Simulation summary

According to r²SCAN shifted to the HSE06 gap, SrCd2ZnF8 (P-1) has a refractive index n (λ → ∞) of 1.54, a high-frequency relative permittivity of 2.38, a n(589 nm) of 1.55, a birefringence Δn at long wavelengths of 0.007, a 589 nm birefringence of 0.007 and an Abbe number (νd) of 75. According to r²SCAN shifted to the HSE06 gap with spin–orbit coupling, Fr₂ScF₅ (P4/mmm) has a refractive index n (λ → ∞) of 1.49, a high-frequency relative permittivity of 2.23, a n(589 nm) of 1.50, a birefringence Δn at long wavelengths of 0.011, a 589 nm birefringence of 0.012 and an Abbe number (νd) of 72. At the r²SCAN+rVV10 shifted to the HSE06 gap level, RbMgBr₃ (P6₃/mmc) shows a refractive index n (λ → ∞) of 1.76, a high-frequency relative permittivity of 3.09, a n(589 nm) of 1.79, a birefringence Δn at long wavelengths of 0.004, a 589 nm birefringence of 0.004 and an Abbe number (νd) of 38. At the r²SCAN+rVV10 shifted to the HSE06 gap level, Tl₃Ce₂YS₆ (C2/m) shows a refractive index n (λ → ∞) of 2.35, a high-frequency relative permittivity of 5.53, a n(589 nm) of 2.45, a birefringence Δn at long wavelengths of 0.020, a 589 nm birefringence of 0.019 and a direct absorption edge (α = 1 μm⁻¹) of 2.76 eV. According to r²SCAN shifted to the HSE06 gap, MgRuF₆ (P3̄1c) has a refractive index n (λ → ∞) of 1.62, a high-frequency relative permittivity of 2.63, a n(589 nm) of 1.65, a birefringence Δn at long wavelengths of 0.023, a 589 nm birefringence of 0.024 and a direct absorption edge (α = 1 μm⁻¹) of 2.56 eV. At the r²SCAN shifted to the HSE06 gap level, KTlHfF₆ (P3̄1c) shows a refractive index n (λ → ∞) of 1.52, a high-frequency relative permittivity of 2.32, a n(589 nm) of 1.54, a birefringence Δn at long wavelengths of 0.009, a 589 nm birefringence of 0.008 and an Abbe number (νd) of 48. At the r²SCAN shifted to the HSE06 gap level, NaAl₂O₂(PO₄) (C2/c) shows a refractive index n (λ → ∞) of 1.56, a high-frequency relative permittivity of 2.44, a n(589 nm) of 1.57, a birefringence Δn at long wavelengths of 0.013, a 589 nm birefringence of 0.014 and an Abbe number (νd) of 81. According to r²SCAN+U shifted to the HSE06 gap, TlFeAlF₆ (C2) has a refractive index n (λ → ∞) of 1.53, a high-frequency relative permittivity of 2.33, a n(589 nm) of 1.54, a birefringence Δn at long wavelengths of 0.004, a 589 nm birefringence of 0.003 and an Abbe number (νd) of 45. At the r²SCAN shifted to the HSE06 gap level, UO₂(H₃PO₂)(H₂PO₂)₂ (P2₁2₁2₁) shows a refractive index n (λ → ∞) of 1.67, a high-frequency relative permittivity of 2.78, a n(589 nm) of 1.69, a birefringence Δn at long wavelengths of 0.060, a 589 nm birefringence of 0.057 and an Abbe number (νd) of 42. At the r²SCAN shifted to the HSE06 gap level, AuNpO₅ (C2/m) shows a refractive index n (λ → ∞) of 2.62, a high-frequency relative permittivity of 6.87, a n(589 nm) of 2.93, a birefringence Δn at long wavelengths of 0.625, a 589 nm birefringence of 0.803 and a direct absorption edge (α = 1 μm⁻¹) of 2.58 eV. According to r²SCAN+rVV10 shifted to the HSE06 gap, Mg2GeI6 (P-31m) has a refractive index n (λ → ∞) of 2.30, a high-frequency relative permittivity of 5.30, a n(589 nm) of 2.44, a birefringence Δn at long wavelengths of 0.071, a 589 nm birefringence of 0.092 and an Abbe number (νd) of 12. According to r²SCAN+rVV10 shifted to the HSE06 gap, C8H5NO3 (P21/c) has a refractive index n (λ → ∞) of 1.85, a high-frequency relative permittivity of 3.41, a n(589 nm) of 1.95, a birefringence Δn at long wavelengths of 0.521, a 589 nm birefringence of 0.653 and an Abbe number (νd) of 8.0. At the r²SCAN+rVV10 shifted to the HSE06 gap level, Cs₂PbCeSe₄ (P2/m) shows a refractive index n (λ → ∞) of 2.57, a high-frequency relative permittivity of 6.59, a n(589 nm) of 2.65, a birefringence Δn at long wavelengths of 0.345, a 589 nm birefringence of 0.276 and a direct absorption edge (α = 1 μm⁻¹) of 1.56 eV. According to r²SCAN shifted to the HSE06 gap, Sr₂CuO₂Br (R3̄m) has a refractive index n (λ → ∞) of 1.84, a high-frequency relative permittivity of 3.37, a n(589 nm) of 1.88, a birefringence Δn at long wavelengths of 0.053, a 589 nm birefringence of 0.068 and an Abbe number (νd) of 24. According to r²SCAN+rVV10 shifted to the HSE06 gap, TlSO2Cl (P21) has a refractive index n (λ → ∞) of 1.92, a high-frequency relative permittivity of 3.67, a n(589 nm) of 1.99, a birefringence Δn at long wavelengths of 0.153, a 589 nm birefringence of 0.185 and an Abbe number (νd) of 15. At the r²SCAN+rVV10 shifted to the HSE06 gap level, CsLiSe (P4/nmm) shows a refractive index n (λ → ∞) of 2.04, a high-frequency relative permittivity of 4.18, a n(589 nm) of 2.13, a birefringence Δn at long wavelengths of 0.010, a 589 nm birefringence of 0.015 and an Abbe number (νd) of 17. At the r²SCAN shifted to the HSE06 gap level, AcP₂O₆Cl (C2/c) shows a refractive index n (λ → ∞) of 1.73, a high-frequency relative permittivity of 2.98, a n(589 nm) of 1.74, a birefringence Δn at long wavelengths of 0.031, a 589 nm birefringence of 0.034 and an Abbe number (νd) of 61. According to r²SCAN shifted to the HSE06 gap, PuClF (P6̄m2) has a refractive index n (λ → ∞) of 2.78, a high-frequency relative permittivity of 7.74, a n(589 nm) of 2.72, a birefringence Δn at long wavelengths of 1.585, a 589 nm birefringence of 1.470 and a direct absorption edge (α = 1 μm⁻¹) of 1.16 eV. At the r²SCAN+rVV10 shifted to the HSE06 gap level, CaHCl₂ (C2/m) shows a refractive index n (λ → ∞) of 1.63, a high-frequency relative permittivity of 2.66, a n(589 nm) of 1.65, a birefringence Δn at long wavelengths of 0.052, a 589 nm birefringence of 0.055 and an Abbe number (νd) of 49. According to r²SCAN+rVV10 shifted to the HSE06 gap, YInS₃ (Ama2) has a refractive index n (λ → ∞) of 2.28, a high-frequency relative permittivity of 5.20, a n(589 nm) of 2.41, a birefringence Δn at long wavelengths of 0.125, a 589 nm birefringence of 0.147 and an Abbe number (νd) of 13. According to r²SCAN+U shifted to the HSE06 gap, MnZr(AsO₄)₂ (I4̄m2) has a refractive index n (λ → ∞) of 1.91, a high-frequency relative permittivity of 3.65, a n(589 nm) of 1.94, a birefringence Δn at long wavelengths of 0.112, a 589 nm birefringence of 0.117 and an Abbe number (νd) of 42. According to r²SCAN shifted to the HSE06 gap, gamma-Y₂Si₂O₇ has a refractive index n (λ → ∞) of 1.72, a high-frequency relative permittivity of 2.94, a n(589 nm) of 1.73, a birefringence Δn at long wavelengths of 0.048, a 589 nm birefringence of 0.050 and an Abbe number (νd) of 64. Experiment gives Y2Si2O7 (phase not stated) a refractive index of 1.744 (at 589 nm, greatest principal value). According to r²SCAN+rVV10 shifted to the HSE06 gap, C₁₂H₁₁NO₂ (P1̄) has a refractive index n (λ → ∞) of 1.82, a high-frequency relative permittivity of 3.33, a n(589 nm) of 1.92, a birefringence Δn at long wavelengths of 0.532, a 589 nm birefringence of 0.689 and an Abbe number (νd) of 10. At the r²SCAN shifted to the HSE06 gap level, Ag₃PtF₇ (Cm) shows a refractive index n (λ → ∞) of 1.87, a high-frequency relative permittivity of 3.48, a n(589 nm) of 1.94, a birefringence Δn at long wavelengths of 0.051, a 589 nm birefringence of 0.076 and an Abbe number (νd) of 13. At the r²SCAN+rVV10 shifted to the HSE06 gap level, C₇H₃Br₂NO (P1̄) shows a refractive index n (λ → ∞) of 1.89, a high-frequency relative permittivity of 3.57, a n(589 nm) of 1.95, a birefringence Δn at long wavelengths of 0.521, a 589 nm birefringence of 0.593 and an Abbe number (νd) of 19. According to r²SCAN shifted to the HSE06 gap, K₃TlY₂O₆ (C2/m) has a refractive index n (λ → ∞) of 1.93, a high-frequency relative permittivity of 3.71, a n(589 nm) of 1.99, a birefringence Δn at long wavelengths of 0.114, a 589 nm birefringence of 0.135 and an Abbe number (νd) of 19. At the r²SCAN+rVV10 shifted to the HSE06 gap level, BaYAuTe₂S (Cmcm) shows a refractive index n (λ → ∞) of 2.86, a high-frequency relative permittivity of 8.20, a n(589 nm) of 3.32, a birefringence Δn at long wavelengths of 0.047, a 589 nm birefringence of 0.228 and a direct absorption edge (α = 1 μm⁻¹) of 2.05 eV. At the r²SCAN shifted to the HSE06 gap level, Cs2Cu3PdF12 (R-3m) shows a refractive index n (λ → ∞) of 1.77, a high-frequency relative permittivity of 3.14, a n(589 nm) of 1.90, a birefringence Δn at long wavelengths of 0.151, a 589 nm birefringence of 0.265 and an Abbe number (νd) of 5.5. At the r²SCAN shifted to the HSE06 gap level, K2Dy4Cu4S9 (C2/m) shows a refractive index n (λ → ∞) of 2.47, a high-frequency relative permittivity of 6.11, a n(589 nm) of 2.68, a birefringence Δn at long wavelengths of 0.108, a 589 nm birefringence of 0.173 and a direct absorption edge (α = 1 μm⁻¹) of 2.89 eV. According to r²SCAN shifted to the HSE06 gap, Ca₂OClF (C2/m) has a refractive index n (λ → ∞) of 1.66, a high-frequency relative permittivity of 2.76, a n(589 nm) of 1.68, a birefringence Δn at long wavelengths of 0.047, a 589 nm birefringence of 0.049 and an Abbe number (νd) of 47. At the r²SCAN shifted to the HSE06 gap with spin–orbit coupling level, Rb₂BiInTe₄ (I4̄2m) shows a refractive index n (λ → ∞) of 3.06, a high-frequency relative permittivity of 9.37, a n(589 nm) of 3.47, a birefringence Δn at long wavelengths of 0.603, a 589 nm birefringence of 1.271 and a direct absorption edge (α = 1 μm⁻¹) of 1.35 eV. At the r²SCAN shifted to the HSE06 gap with spin–orbit coupling level, Na₂Ca₃I₈ (C2/m) shows a refractive index n (λ → ∞) of 1.88, a high-frequency relative permittivity of 3.53, a n(589 nm) of 1.93, a birefringence Δn at long wavelengths of 0.008, a 589 nm birefringence of 0.009 and an Abbe number (νd) of 24.